PbReF6 (space group R-3) / MACE-MPA-0 (machine-learned potential) / elastic stiffness c44 14.25 GPa / Hill-averaged Poisson ratio 0.289 / longitudinal wave velocity of the polycrystalline aggregate 2.476 km/s / transverse wave speed c_T in a polycrystalline solid 1.350 km/s / Θ_D (elastic) 162.7 K
Y2C3N6 (space group C2/m), -4.5% biaxial strain in the (001) plane, other dimensions held / HSE (remark: without LO-TO splitting) / highest optical phonon frequency at Γ 2185 cm-1